At the PET-MAD-S 1.6 (machine-learned potential) level, CaAl2Se4 (I422) shows a ΔEf of -1.38 eV per atom.